Relaxed structures from a DFT study of these cases:
- an O vacancy with added Cl near the interface of SiO2 on Si3N4
- an O vacancy near the interface of SiO2 on Si3N4

They can include metastable forms and reference structures, such as a clean host or a free molecule. Learned potentials proposed many of the starting structures, and made any amorphous part.

A periodic cell (ClH11N81O74Si97, charge +1), relaxed in HSE06:
264
Lattice="11.3 0 0 0 11.3 0 0.0291 0.0511 25.4063" pbc="T T T"
O 6.298 10.157 0.142
Si 6.861 8.637 0.244
N 1.789 6.486 0.35
Si 3.211 9.743 0.313
O 10.491 10.597 0.33
O 9.018 5.897 0.354
N 10.714 7.881 0.438
Si 9.63 2.266 0.699
O 4.994 5.93 0.788
N 4.187 8.38 0.814
N 1.673 9.28 0.883
O 11.076 2.965 0.959
Si 1.148 2.043 1.065
Si 6.128 4.808 1.075
N 3.774 11.157 1.095
N 8.292 3.106 1.292
Si 3.479 3.848 1.327
Si 5.506 10.921 1.288
Si 10.009 6.623 1.405
N 6.265 1.047 1.627
O 2.551 2.561 1.682
N 5.088 3.525 1.723
N 9.264 0.887 1.835
N 6.621 7.975 1.829
Si 10.619 11.141 1.885
N 11.205 5.522 2.007
Si 1.524 6.147 1.97
Si 7.772 1.607 2.079
N 0.677 0.896 2.217
N 2.717 4.98 2.343
N 7.11 5.294 2.424
Si 5.028 8.429 2.373
Si 1.3 9.206 2.577
Si 5.516 2.17 2.723
Si 8.031 3.905 2.799
N 5.2 10.066 2.805
Si 7.391 6.933 2.946
N 9.146 7.114 2.894
H 10.27 9.068 2.939
N 10.981 9.787 2.861
Si 3.754 11.031 2.886
N 1.472 7.556 3.083
N 7.073 2.559 3.416
Si 10.979 4.625 3.453
H 3.619 6.896 3.463
N 2.381 10.193 3.517
N 4.303 1.278 3.635
N 0.874 3.433 3.743
N 9.489 3.855 3.735
N 4.397 7.496 3.687
Si 0.707 1.703 3.825
Si 2.377 4.247 3.847
H 9.724 1.868 4.084
N 10.465 1.292 4.45
Si 9.649 6.72 4.526
N 11.156 6.003 4.645
N 6.82 7.383 4.578
N 2.406 5.671 4.737
Si 1.337 6.924 4.721
N 1.954 1.148 4.909
N 3.426 3.53 4.997
Si 3.519 1.867 5.101
N 8.433 5.557 5.111
Si 5.237 7.209 5.149
Si 1.888 10.724 5.096
H 7.417 2.466 5.189
Si 9.028 4.023 5.447
N 0.322 10.416 5.678
Si 10.28 0.312 5.771
N 9.258 7.779 5.845
Si 7.779 6.848 5.914
N 8.057 2.715 5.954
Si 3.305 4.991 5.956
N 4.862 5.671 6.019
N 1.854 7.698 6.215
N 3.06 10.147 6.248
H 10.847 5.002 6.348
N 8.919 10.682 6.268
H 5.546 10.666 6.439
N 10.173 4.306 6.646
N 5.056 8.276 6.551
N 4.17 1.534 6.687
Si 3.348 8.526 6.79
Si 9.288 9.084 6.886
Si 4.27 11.133 6.971
N 10.721 0.854 7.317
N 2.287 5.173 7.38
Si 5.787 5.277 7.425
N 6.997 6.558 7.394
Si 0.346 10.643 7.379
Si 7.461 2.499 7.538
N 6.055 3.547 7.65
Si 1.833 6.795 7.738
N 7.687 9.168 7.736
Si 7.974 10.9 7.729
Si 6.322 8.138 7.83
N 6.792 0.875 7.915
N 10.755 9.287 7.957
Si 4.673 2.547 8.079
N 1.619 0.212 8.152
Si 10.251 3.806 8.234
N 0.584 3.165 8.273
N 3.162 7.701 8.329
Si 0.524 1.503 8.398
N 8.919 2.732 8.5
Si 1.958 4.066 8.628
N 4.209 10.85 8.706
N 3.261 3.083 8.883
N 4.903 5.544 8.85
N 0.595 6.954 8.953
Si 5.663 0.377 9.226
N 8.878 11.171 9.168
Si 0.24 8.605 9.296
Si 4.296 7.018 9.428
Si 2.59 10.977 9.428
N 5.619 8.147 9.455
Si 9.399 1.472 9.558
N 10.227 4.861 9.59
H 5.292 4.995 9.607
N 5.093 1.86 9.71
N 1.694 9.56 9.882
N 11.079 1.284 9.966
H 9.365 4.865 10.112
N 1.714 4.825 10.172
Si 0.254 5.737 10.2
N 6.472 10.654 10.293
Si 3.567 2.302 10.409
N 2.402 0.996 10.685
Si 8.062 11.182 10.652
Si 5.9 9.136 10.81
N 10.912 8.677 10.898
N 8.427 1.579 10.962
N 3.862 6.501 11.03
H 8.807 7.027 11.03
Si 2.937 5.02 11.348
Si 0.651 0.902 11.354
Si 1.176 9.203 11.462
N 3.682 3.474 11.715
N 11.178 6.25 11.846
Si 9.979 7.526 11.76
O 7.066 8.742 11.912
N 4.487 9.176 11.911
N 8.769 10.755 12.193
Si 3.762 7.626 12.317
N 0.916 10.684 12.278
N 2.043 8.028 12.421
Si 9.1 1.176 12.45
N 10.782 1.638 12.582
O 2.253 5.424 12.785
O 5.611 4.748 12.927
Si 1.162 6.611 12.934
Si 7.545 9.91 12.985
N 6.195 11.058 13.015
Si 4.557 3.529 13.245
N 9.587 8.174 13.303
Si 4.806 10.156 13.282
H 10.161 8.983 13.504
O 5.492 2.253 13.553
Cl 3.301 0.369 13.719
O 8.112 1.624 13.68
N 4.666 7.057 13.746
Si 6.58 1.152 13.949
Si 6.019 5.96 13.914
O 7.462 6.75 13.896
Si 1.334 10.719 13.884
Si 0.024 1.952 14.149
O 1.27 2.96 14.142
O 0.841 6.868 14.518
Si 8.424 7.923 14.535
O 3.627 3.675 14.618
N 7.601 9.438 14.65
O 0.561 0.503 14.717
O 1.478 9.403 14.71
N 4.878 9.543 14.873
O 10.261 2.41 15.246
Si 4.533 7.907 15.238
O 6.191 5.159 15.318
Si 2.259 3.237 15.414
O 6.416 0.53 15.45
Si 1.522 7.977 15.493
Si 6.325 10.196 15.636
O 3.061 7.652 15.82
O 9.143 7.742 15.96
O 2.39 1.804 16.219
O 5.65 7.402 16.314
O 1.503 4.304 16.422
Si 6.338 5.963 16.712
Si 10.229 2.072 16.834
O 10.52 5.78 16.832
O 0.828 8.21 16.91
O 8.735 1.609 17.138
Si 9.314 6.771 17.246
O 6.138 9.964 17.229
O 0.053 1.006 17.27
O 7.833 6.089 17.314
Si 1.653 0.892 17.401
Si 0.231 4.666 17.426
O 1.918 10.572 17.491
O 10.585 3.391 17.658
O 5.465 5.138 17.742
Si 1.2 9.242 18.131
O 4.662 2.81 18.373
Si 7.96 1.802 18.538
O 7.256 3.257 18.596
Si 5.823 10.78 18.613
O 4.369 0.176 18.738
O 6.83 0.704 18.656
O 2.252 1.584 18.731
Si 5.785 3.92 18.744
O 9.658 7.491 18.663
O 11.065 9.681 18.732
O 0.673 5.141 18.885
Si 3.819 1.653 19.134
O 2.092 8.41 19.212
Si 9.956 8.829 19.558
O 9.039 1.485 19.683
O 8.535 9.553 19.766
O 6.021 9.854 19.924
O 5.729 4.637 20.175
O 3.833 6.574 20.226
Si 0.759 4.984 20.498
Si 2.507 7.481 20.503
O 3.921 2.108 20.675
O 1.856 3.82 20.718
O 1.315 6.452 20.944
Si 7.355 9.845 20.855
Si 4.835 5.62 21.096
O 10.587 8.742 21.058
Si 8.966 0.992 21.225
O 10.663 4.548 21.253
Si 3.137 3.244 21.518
O 7.658 11.333 21.472
O 10.228 0.056 21.589
O 2.878 8.473 21.733
O 8.969 2.415 21.998
O 4 4.54 21.971
O 5.794 6.537 21.984
O 7.247 8.722 22.01
Si 10.826 9.96 22.139
Si 10.042 3.562 22.432
O 1.104 10.266 22.358
O 2.652 2.463 22.817
Si 6.803 7.413 22.882
O 11.281 2.7 22.982
Si 2.177 9.224 22.973
O 8.088 6.506 23.281
O 10.119 9.476 23.501
Si 1.397 2.953 23.679
O 9.316 4.342 23.655
O 1.448 4.631 23.744
O 1.265 8.164 23.799
O 3.666 6.557 24.011
O 3.205 9.849 24.069
Si 8.332 5.372 24.426
N 6.102 7.797 24.395
Si 2.531 5.516 24.584
H 9.547 1.839 24.73
O 1.483 1.905 24.911
O 6.923 4.777 25.014
Si 4.697 7.175 25.137
Si 9.95 9.278 25.092
O 3.341 4.248 25.188
Si 1.069 8.005 25.39
O 8.434 8.891 25.357

A periodic cell (ClH11N81O74Si97, net moment 1 μB), relaxed in HSE06:
264
Lattice="11.3 0 0 0 11.3 0 0.0291 0.0511 25.4063" pbc="T T T"
O 6.3 10.155 0.144
Si 6.863 8.635 0.246
Si 3.212 9.74 0.314
O 10.494 10.595 0.329
O 9.024 5.894 0.351
N 1.791 6.482 0.353
N 10.715 7.878 0.438
Si 9.631 2.265 0.7
O 5.001 5.928 0.789
N 4.19 8.377 0.816
N 1.675 9.276 0.885
O 11.079 2.963 0.955
Si 1.15 2.041 1.063
Si 6.135 4.806 1.078
N 3.776 11.154 1.095
N 8.296 3.106 1.297
Si 3.482 3.846 1.329
Si 5.507 10.919 1.29
Si 10.01 6.621 1.408
N 6.269 1.045 1.627
O 2.556 2.557 1.676
N 5.093 3.523 1.723
N 9.265 0.884 1.831
N 6.624 7.973 1.831
Si 10.622 11.139 1.885
N 11.207 5.52 2.01
Si 1.526 6.145 1.975
Si 7.775 1.608 2.082
N 0.679 0.895 2.215
N 2.719 4.976 2.342
N 7.115 5.293 2.426
Si 5.031 8.426 2.378
Si 1.303 9.204 2.581
Si 5.519 2.168 2.725
Si 8.035 3.904 2.807
N 5.202 10.065 2.805
N 9.149 7.114 2.896
H 10.271 9.067 2.945
N 10.983 9.784 2.857
Si 3.755 11.03 2.888
Si 7.394 6.932 2.953
N 1.476 7.554 3.084
N 7.075 2.558 3.417
Si 10.982 4.626 3.46
H 3.622 6.896 3.473
N 2.382 10.193 3.516
N 4.306 1.277 3.634
N 0.877 3.431 3.742
N 9.492 3.855 3.741
N 4.404 7.493 3.69
Si 0.71 1.7 3.829
Si 2.381 4.245 3.85
H 9.732 1.88 4.103
N 10.468 1.286 4.449
Si 9.654 6.723 4.532
N 11.161 6.003 4.645
N 6.824 7.384 4.579
N 2.413 5.67 4.735
Si 1.344 6.923 4.728
N 1.96 1.147 4.904
N 3.431 3.529 4.995
Si 3.524 1.866 5.107
N 8.436 5.56 5.111
Si 1.892 10.722 5.103
H 7.419 2.468 5.203
Si 5.243 7.209 5.159
Si 9.031 4.027 5.459
N 0.326 10.413 5.677
Si 10.287 0.312 5.781
N 9.264 7.782 5.846
Si 7.784 6.853 5.921
N 8.064 2.718 5.961
Si 3.31 4.992 5.961
N 4.869 5.668 6.021
N 1.861 7.698 6.216
N 3.072 10.145 6.24
N 8.926 10.681 6.272
H 10.848 5.009 6.366
H 5.553 10.669 6.43
N 5.064 8.277 6.552
N 4.179 1.535 6.683
N 10.175 4.309 6.655
Si 3.356 8.527 6.797
Si 9.297 9.085 6.896
Si 4.279 11.133 6.972
N 10.733 0.853 7.32
N 2.292 5.172 7.377
Si 5.791 5.276 7.435
N 7.002 6.559 7.395
Si 0.35 10.638 7.383
Si 7.471 2.496 7.551
N 6.065 3.548 7.654
Si 1.84 6.794 7.745
N 7.694 9.166 7.734
Si 7.982 10.901 7.739
Si 6.328 8.14 7.846
N 6.797 0.875 7.912
N 10.763 9.28 7.959
N 1.627 0.203 8.143
Si 4.683 2.545 8.087
Si 10.265 3.796 8.243
N 0.599 3.158 8.266
N 3.171 7.701 8.328
Si 0.534 1.495 8.418
N 8.93 2.725 8.505
Si 1.969 4.064 8.633
N 4.213 10.847 8.699
N 3.275 3.084 8.881
N 4.907 5.55 8.855
N 0.601 6.95 8.948
Si 5.667 0.37 9.229
N 8.885 11.171 9.171
Si 0.248 8.601 9.311
Si 4.302 7.025 9.442
Si 2.592 10.975 9.433
N 5.624 8.152 9.46
Si 9.408 1.468 9.577
N 10.244 4.853 9.591
H 5.283 4.993 9.613
N 5.097 1.854 9.708
N 1.696 9.56 9.889
N 11.086 1.284 9.976
H 9.389 4.848 10.126
N 1.733 4.828 10.169
Si 0.27 5.734 10.206
N 6.481 10.647 10.283
Si 3.567 2.294 10.415
N 2.393 0.998 10.651
Si 8.066 11.174 10.66
Si 5.891 9.142 10.833
N 10.917 8.659 10.901
N 8.43 1.573 10.972
N 3.866 6.518 11.038
H 8.827 7.001 10.986
Si 0.655 0.879 11.381
Si 2.955 5.024 11.357
Si 1.178 9.222 11.481
N 3.696 3.47 11.709
N 11.186 6.234 11.844
Si 9.977 7.504 11.751
O 7.073 8.739 11.905
N 4.489 9.206 11.909
N 8.781 10.74 12.188
Si 3.76 7.668 12.32
N 0.881 10.692 12.285
N 2.036 8.023 12.414
Si 9.114 1.16 12.46
N 10.785 1.642 12.591
O 2.257 5.414 12.785
O 5.571 4.787 12.915
Si 1.169 6.606 12.937
Si 7.539 9.91 12.986
N 6.226 11.066 13.011
Si 4.575 3.52 13.247
N 9.558 8.117 13.289
Si 4.739 10.281 13.273
Cl 3.357 0.433 13.538
H 10.127 8.945 13.52
O 5.606 2.331 13.558
O 8.158 1.601 13.705
N 4.64 7.09 13.751
Si 6.607 1.154 13.947
Si 5.969 5.98 13.922
O 7.425 6.737 13.92
Si 0.448 10.449 13.934
O 1.281 2.977 14.129
Si 0.044 1.959 14.157
O 0.846 6.853 14.52
Si 8.405 7.907 14.526
O 3.644 3.66 14.618
N 7.603 9.428 14.647
O 0.551 0.528 14.74
O 1.419 9.426 14.712
N 4.875 9.588 14.857
Si 4.512 7.968 15.227
O 10.296 2.476 15.26
O 6.122 5.172 15.329
Si 2.269 3.226 15.399
O 6.442 0.542 15.453
Si 1.498 8.009 15.474
Si 6.32 10.206 15.608
O 3.042 7.708 15.815
O 9.142 7.731 15.949
O 2.392 1.805 16.216
O 5.617 7.43 16.316
O 1.51 4.298 16.419
Si 6.299 5.991 16.707
Si 10.251 2.086 16.831
O 10.497 5.755 16.837
O 0.818 8.18 16.921
O 8.75 1.63 17.132
Si 9.297 6.76 17.23
O 6.156 9.971 17.214
O 0.05 0.997 17.276
O 7.805 6.099 17.299
Si 1.655 0.875 17.371
Si 0.24 4.662 17.418
O 1.915 10.556 17.5
O 10.615 3.38 17.697
O 5.453 5.167 17.767
Si 1.196 9.224 18.119
O 4.66 2.821 18.371
Si 7.966 1.811 18.523
O 7.255 3.265 18.589
Si 5.833 10.785 18.586
O 4.381 0.182 18.721
O 6.842 0.709 18.655
O 2.252 1.569 18.712
Si 5.785 3.931 18.737
O 9.639 7.478 18.658
O 11.064 9.664 18.736
O 0.684 5.162 18.877
Si 3.815 1.652 19.111
O 2.088 8.403 19.22
Si 9.95 8.814 19.547
O 9.037 1.494 19.681
O 8.535 9.549 19.765
O 6.021 9.861 19.908
O 5.735 4.627 20.185
O 3.836 6.57 20.23
Si 0.758 4.985 20.484
Si 2.506 7.475 20.5
O 3.91 2.101 20.66
O 1.845 3.812 20.713
Si 7.349 9.846 20.841
O 1.32 6.444 20.955
Si 4.835 5.611 21.095
O 10.573 8.729 21.056
Si 8.964 0.989 21.215
O 10.661 4.546 21.245
Si 3.131 3.236 21.503
O 7.657 11.329 21.469
O 10.225 0.05 21.586
O 2.881 8.464 21.738
O 8.971 2.408 22
O 3.991 4.532 21.965
O 5.791 6.524 21.995
O 7.233 8.721 22.001
Si 10.819 9.949 22.129
Si 10.041 3.561 22.423
O 1.097 10.253 22.355
O 2.649 2.46 22.81
Si 6.8 7.413 22.878
O 11.28 2.703 22.983
Si 2.174 9.216 22.971
O 8.089 6.513 23.282
O 10.118 9.471 23.5
O 9.315 4.344 23.645
Si 1.398 2.952 23.674
O 1.45 4.628 23.75
O 1.265 8.158 23.803
O 3.669 6.555 24.015
O 3.2 9.845 24.069
Si 8.335 5.373 24.422
N 6.104 7.798 24.396
Si 2.534 5.514 24.587
H 9.543 1.842 24.73
O 1.485 1.904 24.907
O 6.928 4.776 25.015
Si 4.701 7.174 25.139
Si 9.953 9.276 25.091
O 3.349 4.248 25.189
Si 1.07 8.001 25.393
O 8.436 8.891 25.36

A periodic cell (ClH11N81O74Si97, charge -1), relaxed in HSE06:
264
Lattice="11.3 0 0 0 11.3 0 0.0291 0.0511 25.4063" pbc="T T T"
O 6.295 10.154 0.143
Si 6.859 8.634 0.242
Si 3.206 9.735 0.311
O 10.488 10.592 0.323
O 9.021 5.888 0.351
N 1.784 6.474 0.353
N 10.71 7.873 0.433
Si 9.623 2.262 0.697
O 4.999 5.926 0.786
N 4.186 8.374 0.811
O 11.071 2.959 0.947
N 1.669 9.27 0.881
Si 1.142 2.037 1.066
Si 6.13 4.802 1.079
N 3.769 11.15 1.091
N 8.291 3.106 1.298
Si 3.475 3.843 1.335
Si 5.499 10.917 1.289
Si 10.004 6.62 1.41
N 6.26 1.044 1.625
O 2.547 2.554 1.678
N 5.086 3.521 1.725
N 9.253 0.879 1.821
N 6.62 7.972 1.825
Si 10.612 11.137 1.882
N 11.198 5.518 2.011
Si 1.518 6.143 1.978
Si 7.767 1.607 2.081
N 0.667 0.893 2.214
N 2.71 4.973 2.344
N 7.109 5.292 2.424
Si 5.025 8.422 2.375
Si 1.296 9.202 2.579
Si 5.51 2.164 2.728
Si 8.029 3.904 2.811
N 10.974 9.78 2.848
N 5.194 10.062 2.801
N 9.142 7.12 2.891
H 10.262 9.064 2.943
Si 3.746 11.029 2.89
Si 7.387 6.932 2.954
N 1.467 7.553 3.082
N 7.067 2.556 3.413
Si 10.97 4.631 3.467
H 3.611 6.894 3.464
N 2.372 10.194 3.512
N 4.297 1.276 3.633
N 0.863 3.432 3.739
N 9.481 3.859 3.746
N 4.395 7.488 3.68
Si 0.694 1.7 3.831
Si 2.368 4.246 3.855
H 9.723 1.906 4.121
N 10.449 1.284 4.439
Si 9.645 6.736 4.534
N 11.148 6.011 4.643
N 6.809 7.391 4.571
N 2.398 5.671 4.735
Si 1.334 6.928 4.733
N 1.948 1.147 4.894
N 3.417 3.532 4.996
Si 3.509 1.869 5.11
N 8.424 5.575 5.099
Si 1.877 10.723 5.104
H 7.403 2.483 5.202
Si 5.227 7.211 5.158
Si 9.016 4.045 5.468
N 0.31 10.419 5.669
Si 10.271 0.319 5.782
N 9.252 7.796 5.841
Si 7.772 6.867 5.916
N 8.046 2.736 5.958
Si 3.29 4.997 5.97
N 4.852 5.671 6.014
N 1.847 7.703 6.214
N 3.055 10.149 6.234
N 8.91 10.692 6.271
H 10.82 5.041 6.39
H 5.526 10.679 6.417
N 5.049 8.283 6.539
N 4.155 1.543 6.682
N 10.151 4.335 6.668
Si 3.343 8.531 6.799
Si 9.286 9.099 6.903
Si 4.258 11.141 6.974
N 10.727 0.867 7.308
N 2.269 5.179 7.379
Si 5.776 5.282 7.432
N 6.987 6.564 7.382
Si 0.336 10.649 7.382
Si 7.452 2.502 7.55
N 6.043 3.554 7.645
N 7.68 9.174 7.725
Si 7.963 10.916 7.746
Si 1.82 6.803 7.754
Si 6.314 8.146 7.842
N 6.768 0.886 7.891
N 10.755 9.29 7.957
N 1.61 0.209 8.144
Si 4.659 2.556 8.092
N 0.578 3.166 8.266
Si 10.248 3.805 8.257
N 3.158 7.705 8.324
Si 0.513 1.501 8.428
N 8.911 2.735 8.494
Si 1.942 4.077 8.649
N 4.191 10.853 8.691
N 4.89 5.557 8.846
N 3.253 3.101 8.885
N 0.585 6.964 8.951
Si 5.645 0.374 9.223
N 8.851 11.204 9.172
Si 0.245 8.62 9.324
Si 4.292 7.033 9.447
N 5.61 8.157 9.436
Si 2.573 10.982 9.44
Si 9.38 1.49 9.591
N 10.232 4.852 9.605
H 5.248 4.989 9.603
N 5.073 1.858 9.697
N 1.696 9.57 9.909
N 11.061 1.292 9.976
H 9.336 4.985 10.049
N 1.701 4.841 10.184
Si 0.236 5.763 10.233
N 6.462 10.658 10.263
Si 3.546 2.297 10.418
N 2.368 1.007 10.644
Si 8.032 11.209 10.679
H 8.909 7.023 10.807
Si 5.929 9.13 10.822
N 10.915 8.681 10.891
N 8.407 1.62 10.978
N 3.854 6.508 11.036
Si 0.63 0.875 11.387
Si 2.936 5.022 11.37
Si 1.154 9.238 11.511
N 3.694 3.469 11.71
Si 9.909 7.579 11.746
O 7.158 8.689 11.782
N 11.142 6.288 11.864
N 4.549 9.15 11.902
N 8.857 10.777 12.116
Si 3.765 7.657 12.327
N 0.801 10.697 12.298
Si 9.137 1.174 12.448
N 2.04 8.038 12.436
N 10.808 1.689 12.59
O 2.227 5.424 12.783
O 5.605 4.741 12.945
Si 1.144 6.625 12.937
Si 7.889 9.649 12.962
N 6.394 10.937 12.996
N 9.297 8.272 13.147
Si 4.622 3.456 13.232
Si 4.885 10.229 13.241
Cl 3.435 0.339 13.441
O 5.641 2.239 13.471
O 8.2 1.599 13.707
N 4.623 7.05 13.763
Si 6.666 1.061 13.886
Si 0.302 10.572 13.948
Si 5.944 5.936 13.973
Si 0.111 2.017 14.141
O 7.399 6.665 14.068
O 1.288 3.103 14.154
H 10.174 10.441 14.21
O 0.795 6.82 14.519
Si 8.454 7.857 14.53
O 3.701 3.602 14.612
O 0.772 0.636 14.664
O 1.102 9.404 14.697
N 7.656 9.368 14.701
N 4.924 9.563 14.84
Si 4.484 7.977 15.213
O 10.341 2.452 15.266
O 6.478 0.519 15.425
Si 2.318 3.236 15.406
O 6.011 5.133 15.395
Si 1.398 8.024 15.441
Si 6.378 10.177 15.567
O 2.97 7.827 15.716
O 9.315 7.623 15.878
O 2.431 1.815 16.229
O 5.509 7.41 16.368
O 1.596 4.311 16.461
Si 6.257 6.004 16.727
Si 10.313 2.032 16.823
O 10.478 5.633 16.89
O 0.82 8.122 16.947
O 8.799 1.635 17.141
O 0.08 0.89 17.219
Si 9.324 6.716 17.203
O 6.194 9.961 17.192
Si 1.69 0.83 17.334
O 7.789 6.154 17.256
Si 0.3 4.611 17.442
O 1.96 10.507 17.483
O 10.767 3.27 17.735
O 5.488 5.192 17.859
Si 1.226 9.185 18.11
O 4.679 2.816 18.39
Si 7.997 1.801 18.517
Si 5.866 10.772 18.549
O 7.282 3.254 18.6
O 9.659 7.457 18.632
O 4.416 0.173 18.705
O 6.877 0.696 18.651
O 2.266 1.519 18.697
Si 5.812 3.915 18.766
O 11.105 9.641 18.751
O 0.71 5.155 18.9
Si 3.827 1.629 19.098
O 2.114 8.369 19.227
Si 9.972 8.785 19.527
O 9.06 1.484 19.687
O 8.559 9.527 19.754
O 6.042 9.848 19.883
O 5.759 4.565 20.241
O 3.852 6.528 20.245
Si 0.768 4.968 20.5
Si 2.527 7.445 20.506
O 3.9 2.067 20.658
O 1.839 3.781 20.734
Si 7.363 9.825 20.817
O 1.34 6.42 20.984
Si 4.846 5.568 21.114
O 10.574 8.698 21.052
Si 8.976 0.968 21.212
O 10.664 4.534 21.258
Si 3.131 3.201 21.507
O 7.673 11.303 21.463
O 10.238 11.33 21.586
O 2.902 8.437 21.744
O 8.976 2.383 22.01
O 3.986 4.497 21.982
O 5.792 6.493 22.015
O 7.232 8.699 21.981
Si 10.825 9.922 22.115
O 1.105 10.225 22.339
Si 10.04 3.544 22.428
O 2.649 2.431 22.819
Si 6.801 7.403 22.874
O 11.278 2.689 22.994
Si 2.182 9.195 22.964
O 8.093 6.508 23.287
O 10.127 9.456 23.494
O 9.307 4.33 23.646
Si 1.4 2.936 23.678
O 1.452 4.612 23.753
O 1.269 8.143 23.801
O 3.665 6.547 24.016
O 3.198 9.837 24.066
Si 8.333 5.365 24.424
N 6.102 7.797 24.39
Si 2.531 5.505 24.589
H 9.529 1.842 24.727
O 1.484 1.892 24.914
O 6.924 4.771 25.014
Si 4.699 7.171 25.135
Si 9.952 9.271 25.085
O 3.348 4.243 25.194
Si 1.067 7.993 25.391
O 8.432 8.893 25.351
